Simulation summary

Compound  Case  Functional  Remark  Transition level above valence band of Si0.5Ge0.5 (+1/-1) [eV]
H_i near the SiO2/Si0.5Ge0.5(001) interface, Si0.5Ge0.5 coherently strained to Si  d = 0.6 Å from interface 1 into a-SiO2, bonding: 2 Si (q = +1), 1 Si (q = -1)  HISS  one site in one model; its rebonding leaves an atom further out short of a bond; the same calculation in HSE06 missed its lab check  0.40